Q: What does HSEsol give for ScAlN2 [Pm]?
A: The calculated minimum direct energy gap is 1.801 eV.

Q: What does PBE give for rhombohedral Li₂TiMoO₆ [R3] (lattice fixed to that of Li₂ZrMoO₆)?
A: The calculated minimum direct energy gap is 3.110 eV.

Task: estimate the HSE06@PBE result for trigonal HfSiO₄ (hafnium orthosilicate) [P3̄m1].
Answer: calculated minimum direct energy gap 5.465 eV

Task: estimate the revPBE result for monoclinic AlSbO₄ (aluminum antimonate) [P2₁] (at 1.5 GPa).
Answer: calculated minimum direct energy gap 2.883 eV